Calculated properties

K6SbO5Br [F-43m, cubic] by r2SCAN+rVV10 -> per-atom electron population of the occupied O(2p) states 5.2, mean energy of the filled oxygen 2p states measured from the valence band edge -2.40 eV, per-atom electron population of the occupied Br(4p) states 5.7, mean energy of the filled bromine 4p states measured from the valence band edge -2.86 eV
Sr2SbO2Te2 [C2/m], 121Sb Mössbauer spectrum by r2SCAN+rVV10 -> isomer shift (IS) at the Sb site relative to InSb -2.56 mm/s, Sb Mössbauer quadrupole coupling constant e²qQ -2.59 mm/s, V_zz(Sb) 5.90 ×10²¹ V/m², η_Q(Sb) 0.66
ThRb2I5Cl [I4mm, tetragonal] by r2SCAN+rVV10 -> absolute value of the nuclear quadrupole coupling constant of thorium 1302 MHz, highest NQR transition frequency for Th 391 MHz, V_zz(Cl) 0.23 ×10²¹ V/m², η_Q(Cl) 0.00, absolute value of the nuclear quadrupole coupling constant of chlorine 0.455 MHz, highest NQR transition frequency for Cl 0.228 MHz
V2FeBaNa2O8 [C2/m, monoclinic] by r2SCAN+U -> absolute value of the nuclear quadrupole coupling constant of vanadium 2.90 MHz, highest NQR transition frequency for V 0.620 MHz